First-principles data

Formula & Space group & Method & Remark & ΔE_mix vs. Cmmm K2PbPCl and Cmmm K2PbPBr [meV atom⁻¹] \\
\hline
K4Pb2P2BrCl & Immm & GGA-PBE & doubtful: the cell and its end members may not have kept one structure & -2.072 \\